{"compound": "the Ru vacancy on hcp Ru(10-11)", "system": "ideal cut, lowest-energy termination", "method": "PBEsol + transition-state theory with r2SCAN vibrations", "remark": "the same calculation in r2SCAN missed its lab check on pure metals' adatoms", "log10 of the defect diffusion coefficient along [010] in cm²/s at 300 °C": -11.9, "log10 of the surface diffusion coefficient for mass transport times layer thickness, δD_s in cm³/s, along [010] at 100 °C": -42.6, "log10 of the surface diffusion coefficient for mass transport times layer thickness, δD_s in cm³/s, along [010] at 300 °C": -30.9, "log10 of the surface diffusion coefficient for mass transport times layer thickness, δD_s in cm³/s, along [010] at 400 °C": -27.7}
{"compound": "beta-silicon nitride", "space_group": "P63/m", "system": "interstitial iron (Fe_i), total magnetization (μB): 2 for q = -2, 1 for q = -3", "method": "r2SCAN + one-dimensional multiphonon theory with HSE06 coupling", "remark": "the same atoms are lower as another defect; may be a broken-symmetry spin state; the repulsion is overstated; such values missed their lab check badly, and real capture can be far faster", "electron capture cross section by direct multiphonon emission at 300 K for the defect in charge state -2 [cm²]": 2.3e-23}
{"compound": "O vacancy near the interface of SiO2 on Si(001) under 1.5% biaxial tension", "system": "a-SiO2, 2.7 Å from interface 1, 2-Si-bonded site, EF at Si VBM, chemical potential from the O2 molecule", "method": "HISS", "remark": "one site in one model; not checked against measurements", "E_f (q = +1) [eV]": 8.99, "E_f (q = 0) [eV]": 5.98}
{"compound": "gaseous SiF(OEt)", "system": "name: ethoxofluorosilicon", "method": "r2SCAN-D4//ωB97X-D3(BJ)", "remark": "not checked against measurements", "ionisation energy (vertical) [eV]": 9.67, "adiabatic ionization energy [eV]": 9.03}
{"compound": "monoclinic HfO2", "space_group": "P21/c", "system": "C on O's site, on the O site with 3 Hf neighbours at a mean 2.08 Å, net spin 1 μB at charge +3 and 0 μB at charge +2", "method": "r²SCAN", "remark": "it has rearranged away from the named sites; one charge is never the lowest (negative U); the spin is unsure; the host also self-traps holes; such barriers missed their lab check, and real ones can be far lower", "Eb,p (classical, CC diagram, q = +2 before capture) [eV]": 0.27, "Marcus barrier for hole capture in charge state +2 [eV]": 0.30}
{"compound": "(111) surface of silicon with one H atop every top-layer Si atom", "system": "etch step (*Si)3SiH + H2O2(g) → (*Si)2SiH(OH) + *Si(OH) (H2O2 breaking the Si-Si back bond), 1.15 nm² surface cell", "method": "r2SCAN+rVV10", "remark": "not checked against measurements", "adsorption energy before reaction (negative if bound) [eV]": -0.20, "energy of reaction, separated reactants to product [eV]": -3.51}
{"compound": "surface-fluorinated wurtzite ZnO(10-10), θ(F) = 11.9 nm⁻²", "system": "ligand transfer F* + Si(CH3)3(NMe2) → NMe2* + SiF(CH3)3, which hands NMe2 to a top Zn atom (originally bonded to 4 F and 1 O), 1.34 nm² surface cell", "method": "HSE06-D3(BJ)//r2SCAN+rVV10", "remark": "not checked against measurements; includes a rearrangement after desorption; its electronic state is in doubt; the path was followed in a higher electronic state; the surface is metastable, as it has a lower form", "E_des(product) [eV]": -0.78}
{"compound": "polar orthorhombic (Pca21) ZrO2 with Sc on 12.5% of the cation sites and Ta on 12.5% of the cation sites", "system": "σ = 0, Zr24Sc4Ta4O64 SQS (one configuration), homogeneous P reversal through P4_2/nmc", "method": "LDA", "remark": "not checked against measurements", "ferroelectric switching barrier [meV per formula unit]": 49.6, "ΔE between final and initial polarization states, E_final − E_initial, with dopants kept on their original sites [meV per formula unit]": -0.5, "spontaneous polarisation along c, taken as half the switched charge [μC/cm²]": 57.3}
{"compound": "the asymmetric 40.5° grain boundary (5 -14 3)/(-5 -13 6) (Σ23) in CsCl-type NiAl", "method": "r²SCAN", "remark": "not checked against measurements", "GB energy [J/m²]": 1.38}
{"compound": "gas-phase reaction Al(N(CH3)2)Br2 → AlHBr2 + CH3NCH2", "method": "PBE0-D3(BJ)", "remark": "the same calculation in ωB97M-V missed its lab check on main-group barriers; the saddle lies below the separated products", "ΔH‡(298 K), single step [kJ/mol]": 158.8, "ΔS‡ at 298 K and 1 bar for one step [J/(mol K)]": 5}
{"compound": "amorphous In-Zn-O with In:Zn = 2:1", "system": "In atom (bonded to 6 O; 3.61 Å from the defect) at interstitial H (charge -1; as H on metal; nearest metals Zn at 1.6 Å, Zn at 1.7 Å, In at 3.0 Å, Zn at 3.3 Å and In at 3.4 Å)", "method": "HSE06 on r2SCAN geometries", "remark": "such values missed their lab check, which had only other elements; a learned potential made the glass; usually not the lowest form at this charge", "¹¹⁵In NQCC (C_Q) [MHz]": -239}
{"compound": "adsorbed SiH(CH3)3 on Cu(111)", "method": "rev-vdW-DF2", "remark": "this method missed its lab check", "adsorption energy E_ads (negative = bound) [eV]": -0.54, "formation energy (gas-phase references: CH4, SiH4, H2) [eV]": 0.14}
{"compound": "t-ZrO2:Zn (P42/nmc) with 3.12% Zn on the cation sublattice and 1.56% charge-compensating V_O on the O sublattice", "system": "in-plane cell vectors of the polar phase's (001) plane scaled by -2% biaxial strain, own orientation of lowest energy, one special quasi-random Zr31ZnO63 cell", "method": "LDA", "remark": "the same calculation in r2SCAN+rVV10 missed its lab check", "mean static relative permittivity at constant strain": 37.5, "static dielectric constant ε33 along the film normal (fixed strain, 4-fold axis along the normal)": 20.7, "lowest principal static dielectric constant at constant strain": 20.7, "second-largest principal static permittivity at constant strain": 42.2, "highest principal component of the static clamped-strain permittivity": 49.6}
{"compound": "amorphous InGaZnO4", "system": "In atom (with a share of the trapped electrons; neighbours O at 2.11, 2.15, 2.18, 2.35 and 2.38 Å; nearest metal Zn at 2.71 Å; 1.97 Å from the defect) at an O vacancy (charge 0; the missing O was bonded to 3 In and 1 Zn; nearest metals Zn at 1.6 Å, In at 2.0 Å, In at 2.3 Å, In at 2.5 Å and Zn at 3.0 Å)", "method": "r²SCAN", "remark": "such values missed their lab check, which had only other elements; a learned potential made the glass", "¹¹⁵In NQCC (C_Q) [MHz]": -148, "EFG asymmetry parameter η": 0.46}
{"compound": "amorphous Ga2O3", "system": "Ga atom (bonded to 6 O; to 5 O without the defect; 3.98 Å from the defect) at an O vacancy (charge +2; the missing O was bonded to 3 Ga; nearest metals Ga at 2.1 Å, Ga at 2.4 Å, Ga at 3.0 Å, Ga at 3.2 Å and Ga at 3.5 Å)", "method": "HSE06 on r2SCAN geometries", "remark": "such values missed their lab check; a learned potential made the glass; the structure isn't a minimum in HSE06; includes a lasting rearrangement of the glass", "⁷¹Ga quadrupolar coupling constant C_Q [MHz]": 18.2}
{"compound": "interstitial H near the interface of Si3N4 on Si(001)", "system": "4.3 Å into the amorphous Si3N4 from interface 2, bonded to 1 N at charge +1, bonded to 1 Si at charge -1", "method": "TASK", "remark": "one site in one model; shallow levels aren't counted", "stable charge state at the Si VBM [e]": 1, "q at EF = E_CBM of Si [e]": -1}